Task: estimate the r2SCAN result for a Zn atom (bonded to 4 O; 2.56 Å from the defect) at an O vacancy holding two H (charge +2; as one H on metal and a hydroxyl; the missing O was bonded to 2 In, 1 Ga and 1 Zn; nearest metals Ga at 1.9 Å, Zn at 2.1 Å, In at 2.3 Å, In at 2.5 Å and Zn at 3.3 Å) in amorphous InGaZnO₄ generated with a cooling rate of 3 K/ps (remark: such values missed their lab check; a learned potential made the glass).
Answer: C_Q (e²qQ/h) of ⁶⁷Zn 9.4 MHz and EFG asymmetry parameter η 0.60